Simulation summary

Q: What does HSE06 on r²SCAN geometries give for a Zn atom (bonded to 4 O; 3.72 Å from the defect) at interstitial H (charge -1; as H on metal; nearest metals Zn at 1.7 Å, Zn at 1.7 Å, Zn at 2.1 Å, Zn at 2.6 Å and In at 3.1 Å) in amorphous In-Zn mixed oxide with a molar In-to-Zn ratio of 1:5 (remark: such values missed their lab check; a learned potential made the glass; usually not the lowest form at this charge)?
A: The ⁶⁷Zn quadrupole coupling C_Q (eQV_zz/h) is 24.3 MHz.

Task: estimate the LAK on r²SCAN geometries result for a Zn atom (bonded to 3 O at 1.85 to 1.91 Å) in amorphous In-Zn oxide (In:Zn = 1:3) (defect-free, quenched sample 6) (remark: such values missed their lab check; a learned potential made the glass).
Answer: ⁶⁷Zn quadrupole coupling C_Q (eQV_zz/h) 55.6 MHz

Q: What does LAK on r²SCAN geometries give for a Zn atom (bonded to 4 O; 3.06 Å from the defect) at an O vacancy holding two H (charge 0; as two H on metals; the missing O was bonded to 1 Ga and 3 Zn; nearest metals Zn at 1.9 Å, Zn at 2.0 Å, Zn at 2.5 Å, Ga at 3.2 Å and Zn at 3.3 Å) in amorphous 2:1:3 indium-gallium-zinc oxide (remark: such values missed their lab check; a learned potential made the glass; the sign means little, as η is near 1)?
A: The ⁶⁷Zn quadrupole coupling C_Q (eQV_zz/h) is 11.9 MHz.

Task: estimate the HSE06 on r²SCAN geometries result for a Zn atom (bonded to 4 O; 3.82 Å from the defect) at an O vacancy with one H 4.0 Å away (charge -1; as H on metal; the missing O was bonded to 2 Ga and 2 Zn; the metals nearest to the vacant site are Ga at 1.3 Å, Zn at 1.8 Å, Zn at 2.1 Å, Zn at 3.2 Å and Zn at 3.4 Å) in amorphous Ga-Zn mixed oxide with a molar Ga-to-Zn ratio of 1:1 (remark: such values missed their lab check; a learned potential made the glass; metals trap two of the electrons; the sign means little, as η is near 1).
Answer: ⁶⁷Zn quadrupole coupling C_Q (eQV_zz/h) 11.2 MHz

Q: What does r²SCAN with semicore states give for a Zn atom (bonded to 3 O at 1.90 to 1.94 Å) in amorphous Ga-Zn mixed oxide with a molar Ga-to-Zn ratio of 2:1 (defect-free, quenched sample 3) (remark: such values missed their lab check; a learned potential made the glass)?
A: The ⁶⁷Zn quadrupole coupling C_Q (eQV_zz/h) is 51.6 MHz.

Task: estimate the LAK on r²SCAN geometries result for a Zn atom (bonded to 4 O; 3.87 Å from the defect) at an O vacancy holding two H (charge 0; as two H on metals; the missing O was bonded to 4 In; nearest metals In at 2.1 Å, In at 2.3 Å, In at 2.4 Å, In at 2.8 Å and Zn at 3.7 Å) in amorphous In-Zn oxide (In:Zn = 2:1) (remark: such values missed their lab check; a learned potential made the glass).
Answer: ⁶⁷Zn quadrupole coupling C_Q (eQV_zz/h) 15.8 MHz

Task: estimate the HSE06 on r²SCAN geometries result for a Zn atom (bonded to 3 O; to 4 O without the defect; 2.05 Å from the defect) at an O vacancy with one H 2.6 Å away (charge -1; as H on metal; the missing O was bonded to 4 Zn; the metals nearest to the vacant site are Zn at 1.5 Å, Zn at 1.6 Å, Zn at 1.8 Å, Zn at 2.1 Å and Zn at 3.5 Å) in amorphous Ga-Zn mixed oxide with a molar Ga-to-Zn ratio of 1:2 (remark: such values missed their lab check; a learned potential made the glass; metals trap two of the electrons, and in HSE06 such forms are almost never as stable as charge +1).
Answer: ⁶⁷Zn quadrupole coupling C_Q (eQV_zz/h) 34.6 MHz

Task: estimate the LAK on r²SCAN geometries result for a Zn atom (bonded to 4 O at 1.93 to 2.03 Å) (the higher in coupling of 2 such) in amorphous 1:3:6 indium-gallium-zinc oxide (defect-free, quenched sample 8) (remark: such values missed their lab check; a learned potential made the glass).
Answer: ⁶⁷Zn quadrupole coupling C_Q (eQV_zz/h) 26.3 MHz

Task: estimate the LAK on r²SCAN geometries result for a Zn atom (bonded to 5 O at 1.98 to 2.16 Å) in amorphous 5:1:6 indium-gallium-zinc oxide (defect-free, quenched sample 7) (remark: such values missed their lab check; a learned potential made the glass).
Answer: ⁶⁷Zn quadrupole coupling C_Q (eQV_zz/h) 20.0 MHz

Q: What does HSE06 on r²SCAN geometries give for a Zn atom (neighbours O at 1.87, 1.94 and 1.95 Å; nearest metal Zn at 2.79 Å; 2.41 Å from the defect) at an O vacancy (charge +2; the missing O was bonded to 4 Zn; nearest metals Zn at 2.1 Å, Zn at 2.4 Å, Zn at 2.5 Å, Zn at 2.5 Å and Zn at 3.0 Å) in amorphous Ga-Zn mixed oxide with a molar Ga-to-Zn ratio of 1:5 (remark: such values missed their lab check; a learned potential made the glass)?
A: The ⁶⁷Zn quadrupole coupling C_Q (eQV_zz/h) is 49.7 MHz and the asymmetry parameter η of the electric field gradient tensor is 0.54.

Q: What does LAK on r²SCAN geometries give for a Zn atom (bonded to 4 O at 1.97 to 2.01 Å) in amorphous In-Ga-Zn oxide (In:Ga:Zn = 1:1:4) (defect-free, quenched sample 5) (remark: such values missed their lab check; a learned potential made the glass)?
A: The ⁶⁷Zn quadrupole coupling C_Q (eQV_zz/h) is -11.2 MHz.

Task: estimate the DFT (r2SCAN) result for a Zn atom (neighbours O at 1.96, 2.01 and 2.03 Å; H at 1.68 Å; nearest metal In at 3.09 Å; 1.68 Å from the defect) at an O vacancy holding one H (charge -1; as H on metal; the missing O was bonded to 2 In and 2 Zn; nearest metals Zn at 1.9 Å, In at 2.2 Å, In at 2.3 Å, Zn at 2.3 Å and Zn at 3.0 Å) in amorphous 3:1:1 indium-gallium-zinc oxide (remark: such values missed their lab check; a learned potential made the glass; it may ionize in a larger cell; metals trap two of the electrons, and in HSE06 such forms are almost never as stable as charge +1; the sign means little, as η is near 1).
Answer: ⁶⁷Zn quadrupole coupling C_Q (eQV_zz/h) -17.6 MHz and asymmetry parameter η of the electric field gradient tensor 0.95

Q: What does LAK on r²SCAN geometries give for a Zn atom (bonded to 4 O at 1.91 to 2.17 Å) in amorphous 1:3:2 indium-gallium-zinc oxide (defect-free, quenched sample 8) (remark: such values missed their lab check; a learned potential made the glass)?
A: The ⁶⁷Zn quadrupole coupling C_Q (eQV_zz/h) is -25.3 MHz.

Q: What does DFT (r2SCAN) give for a Zn atom (bonded to 4 O; 3.83 Å from the defect) at an O vacancy with one H 3.8 Å away (charge -1; as H on metal; the missing O was bonded to 1 Ga and 2 Zn; the metals nearest to the vacant site are In at 1.6 Å, In at 1.8 Å, Zn at 1.9 Å, Zn at 3.5 Å and In at 3.6 Å) in amorphous 5:1:3 indium-gallium-zinc oxide (remark: such values missed their lab check; a learned potential made the glass; it may ionize in a larger cell; metals trap two of the electrons, and in HSE06 such forms are almost never as stable as charge +1; the sign means little, as η is near 1)?
A: The ⁶⁷Zn quadrupole coupling C_Q (eQV_zz/h) is 17.7 MHz and the asymmetry parameter η of the electric field gradient tensor is 0.98.

Q: What does LAK on r²SCAN geometries give for a Zn atom (bonded to 5 O; to 4 O without the defect; 3.34 Å from the defect) at an O vacancy (charge +2; the missing O was bonded to 2 In and 2 Zn; nearest metals In at 2.1 Å, In at 2.2 Å, Zn at 2.4 Å, Zn at 2.7 Å and Zn at 3.3 Å) in amorphous In-Zn oxide (In:Zn = 1:1) (remark: such values missed their lab check; a learned potential made the glass)?
A: The ⁶⁷Zn quadrupole coupling C_Q (eQV_zz/h) is 16.6 MHz.

Q: What does LAK on r²SCAN geometries give for a Zn atom (bonded to 4 O; 2.07 Å from the defect) at an O vacancy (charge +2; the missing O was bonded to 1 Ga and 2 Zn; nearest metals Zn at 2.1 Å, Ga at 2.1 Å, Zn at 2.9 Å, In at 2.9 Å and Ga at 3.1 Å) in amorphous InGaZnO4 (cooled at 3 K/ps) (remark: such values missed their lab check; a learned potential made the glass; includes a lasting rearrangement of the glass)?
A: The ⁶⁷Zn quadrupole coupling C_Q (eQV_zz/h) is 17.9 MHz.

Q: What does r²SCAN with semicore states give for a Zn atom (bonded to 5 O at 1.95 to 2.32 Å) in amorphous In-Ga-Zn oxide (In:Ga:Zn = 2:1:2) (defect-free, quenched sample 7) (remark: such values missed their lab check; a learned potential made the glass)?
A: The ⁶⁷Zn quadrupole coupling C_Q (eQV_zz/h) is -10.6 MHz.

Q: What does LAK on r²SCAN geometries give for a Zn atom (bonded to 4 O; to 5 O without the defect; 2.91 Å from the defect) at interstitial H (charge -1; as H on metal; nearest metals In at 1.9 Å, In at 2.2 Å, Ga at 2.9 Å, Zn at 2.9 Å and In at 3.1 Å) in amorphous 10:1:1 indium-gallium-zinc oxide (remark: such values missed their lab check; a learned potential made the glass; usually not the lowest form at this charge)?
A: The ⁶⁷Zn quadrupole coupling C_Q (eQV_zz/h) is 35.0 MHz.

Task: estimate the DFT (r2SCAN) result for a Zn atom (bonded to 4 O; 3.18 Å from the defect) at interstitial H (charge -1; as H on metal; nearest metals Zn at 1.6 Å, In at 1.8 Å, Zn at 2.4 Å, Zn at 2.9 Å and Zn at 3.1 Å) in amorphous In-Zn mixed oxide with a molar In-to-Zn ratio of 1:2 (remark: such values missed their lab check; a learned potential made the glass; usually not the lowest form at this charge).
Answer: ⁶⁷Zn quadrupole coupling C_Q (eQV_zz/h) 23.7 MHz and asymmetry parameter η of the electric field gradient tensor 0.52

Task: estimate the r²SCAN with semicore states result for a Zn atom (bonded to 4 O at 1.91 to 2.04 Å) in amorphous In-Zn oxide (In:Zn = 5:1) (defect-free, quenched sample 4) (remark: such values missed their lab check; a learned potential made the glass).
Answer: ⁶⁷Zn quadrupole coupling C_Q (eQV_zz/h) 29.0 MHz

Q: What does DFT (r2SCAN) give for a Zn atom (bonded to 5 O; 3.80 Å from the defect) at an O vacancy with one H 2.8 Å away (charge -1; as H on metal; the missing O was bonded to 4 In; the metals nearest to the vacant site are In at 1.7 Å, In at 2.0 Å, In at 2.2 Å, In at 2.4 Å and Ga at 3.4 Å) in amorphous 3:2:1 indium-gallium-zinc oxide (remark: such values missed their lab check; a learned potential made the glass; it may ionize in a larger cell; metals trap two of the electrons, and in HSE06 such forms are almost never as stable as charge +1)?
A: The ⁶⁷Zn quadrupole coupling C_Q (eQV_zz/h) is 16.0 MHz and the asymmetry parameter η of the electric field gradient tensor is 0.62.

Task: estimate the HSE06 on r²SCAN geometries result for a Zn atom (bonded to 4 O; 2.86 Å from the defect) at an O vacancy holding two H (charge +2; as one H on metal and a hydroxyl; the missing O was bonded to 3 Ga; nearest metals Ga at 1.5 Å, Zn at 2.9 Å, Ga at 3.0 Å, Ga at 3.0 Å and Ga at 3.0 Å) in amorphous 1:4:1 indium-gallium-zinc oxide (remark: such values missed their lab check; a learned potential made the glass; includes a lasting rearrangement of the glass).
Answer: ⁶⁷Zn quadrupole coupling C_Q (eQV_zz/h) 8.8 MHz

Q: What does LAK on r²SCAN geometries give for a Zn atom (bonded to 4 O; 3.37 Å from the defect) at an O vacancy holding one H (charge +1; as H on metal; the missing O was bonded to 3 In and 1 Zn; nearest metals In at 2.0 Å, Zn at 2.0 Å, In at 2.3 Å, In at 2.4 Å and Ga at 3.2 Å) in amorphous In-Ga-Zn oxide (In:Ga:Zn = 2:1:1) (remark: such values missed their lab check; a learned potential made the glass)?
A: The ⁶⁷Zn quadrupole coupling C_Q (eQV_zz/h) is -29.4 MHz.